Calculated properties

BaCoOS (Cmcm, orthorhombic), (010) surface, S termination above Ba / r2SCAN / surface relaxation Δz of the outer S atoms (relative to the slab center, outward positive): -0.01 Å
Pr4N2Te3 (Pnma, orthorhombic), (001) surface, Te termination above Pr / r2SCAN+rVV10 / surface relaxation Δz of the outer Te atoms (relative to the slab center, outward positive): -0.17 Å
MgNiGe (Pnma, orthorhombic), (101) surface, Mg2Ge termination above Ni / r2SCAN / surface relaxation Δz of the outer Mg atoms (relative to the slab center, outward positive): -0.10 Å / surface relaxation Δz of the outer Ge atoms (relative to the slab center, outward positive): -0.04 Å
LaMgCu2 (P63/mmc), (10-10) surface, ending in half a plane of Mg over LaCu2 / r2SCAN / surface relaxation Δz of the outer Mg atoms (relative to the slab center, outward positive): -0.07 Å